BaAgAsTe3 (space group P21/m) by r2SCAN+rVV10 → average Bader volume of Ag 21.2 Å3, average Bader volume of Ba 28.3 Å3, average Bader volume of As 20.4 Å3, average Bader volume of Te 37.8 Å3
PdRh2Te6 (space group #162) by r2SCAN+rVV10 → Te 5p orbital occupancy per atom 4.1, occupied Te 5p band center relative to the Fermi level -3.28 eV
MoRh2Pt (space group #40) by DFT-r2SCAN → calculated E_gap 0.00 eV
RbNa8Ga3P6 (space group Pnma) by r2SCAN shifted to the HSE06 gap → a-axis refractive index at 589 nm 3.34, index of refraction along b at a wavelength of 589 nm 2.41, refractive index along the c axis at 589 nm 3.47
Sr2Au3Ga4Si2 (space group #65) by DFT-r2SCAN → single-crystal elastic constant C11 109 GPa, single-crystal elastic constant C12 73.9 GPa, single-crystal elastic constant C13 46.5 GPa, single-crystal elastic constant C22 134 GPa, single-crystal elastic constant C23 52.7 GPa, single-crystal elastic constant C33 110 GPa
Zn2Sn3O8 (space group C2/m) by DFT-r2SCAN → avg. Bader charge (Zn) 1.37 e, avg. Bader charge (Sn) 2.53 e, avg. Bader charge (O) -1.29 e
FeNi3 (space group #47) by DFT-r2SCAN → ΔHf -0.07 eV/atom
Ca2Mg3Ir2 (space group #12) by DFT-r2SCAN → ωp 3.67 eV, RMS Fermi velocity 5.20 ×10⁵ m/s, λ × ρ0 19.9 ×10⁻¹⁶ Ω m², ħω_p,min 3.17 eV, largest principal value of ωp 3.92 eV, ρλ product along the best axis 17.2 ×10⁻¹⁶ Ω m²
Nb2IrPd (space group #123) by DFT-r2SCAN → average Bader volume of Nb 13.5 Å3, average Bader volume of Ir 20.0 Å3, average Bader volume of Pd 16.7 Å3
PdPt2F9 (space group #5) by DFT-r2SCAN → shortest Pt–F bond length 1.92 Å, shortest Pd–F bond length 2.13 Å
ZrTi3C2 (space group P-3m1) by DFT-r2SCAN → ε′(633 nm) 3.7, imaginary part of the dielectric function at 633 nm 12
SrBi (space group C2/m) by r2SCAN+rVV10 → absorption cross section per unit volume of a small sphere in water from 400 to 700 nm 11 μm²/μm³, absorption cross section per unit volume of a small sphere in water from 700 to 1350 nm 3.8 μm²/μm³
La3Pd6Zn2 (space group #229) by DFT-r2SCAN → absolute value of the nuclear quadrupole coupling constant of palladium 214 MHz, highest-frequency Pd NQR line 59.3 MHz, EFG tensor eigenvalue Vzz for Zn 6.93 ×10²¹ V/m², asymmetry parameter of the electric field gradient at Zn 0.00, absolute value of the nuclear quadrupole coupling constant of zinc 20.5 MHz, highest-frequency Zn NQR line 6.14 MHz
Sr2Au4Zn3Al (space group #115) by DFT-r2SCAN → absolute value of the nuclear quadrupole coupling constant of aluminum 0.440 MHz, highest-frequency Al NQR line 0.132 MHz
ZrNiZn2 (space group #63) by DFT-r2SCAN → single-crystal elastic constant C11 182 GPa, single-crystal elastic constant C12 103 GPa, single-crystal elastic constant C13 128 GPa, single-crystal elastic constant C22 208 GPa, single-crystal elastic constant C23 102 GPa, single-crystal elastic constant C33 153 GPa
Ac2ZnCoO6 (space group R-3) by r2SCAN+U shifted to the HSE06 gap → index of refraction at 589 nm for light polarized perpendicular to the c-axis 2.77, refractive index along the c axis at 589 nm 2.79
La2Mg2Ru (space group I4/mmm) by DFT-r2SCAN → ε′(633 nm) -6.7, imaginary part of the dielectric function at 633 nm 22
C10H12ClN3O (space group #2) by r2SCAN+rVV10 → single-crystal elastic constant C11 22.6 GPa, single-crystal elastic constant C12 4.4 GPa, single-crystal elastic constant C13 8.2 GPa, single-crystal elastic constant C22 40.9 GPa, single-crystal elastic constant C23 9.8 GPa, single-crystal elastic constant C33 31.4 GPa
Ba5Ag2AuO (space group #36) by DFT-r2SCAN → EFG tensor eigenvalue Vzz for O -0.89 ×10²¹ V/m², asymmetry parameter of the electric field gradient at O 0.09, absolute value of the nuclear quadrupole coupling constant of oxygen 0.548 MHz, highest-frequency O NQR line 0.164 MHz
TiRhCu (space group #62) by DFT-r2SCAN → CIE 1976 lightness 78, CIELAB a* -1, CIE 1976 b* coordinate 2, C*ab 2
Nb3Ru4Cu (space group I4/mmm) by DFT-r2SCAN → ε′(633 nm) 11, imaginary part of the dielectric function at 633 nm 43
LaSc2Cu2Ga2 (space group #166) by DFT-r2SCAN → La 5d partial density of states at the Fermi level per eV per La atom 0.51, La 4f partial density of states at the Fermi level per eV per La atom 0.057, Sc 3d partial density of states at the Fermi level per eV per Sc atom 0.49, Cu 3d partial density of states at the Fermi level per eV per Cu atom 0.075, Ga 4s partial density of states at the Fermi level per eV per Ga atom 0.012, Ga 4p partial density of states at the Fermi level per eV per Ga atom 0.21
Hf2VFe3 (space group #166) by DFT-r2SCAN → shortest V–Fe bond length 2.50 Å, shortest Hf–Fe bond length 2.93 Å
TbRhIn (space group #189) by DFT-r2SCAN → ε2^inter(3 eV) 15, ε2^inter(5 eV) 7.6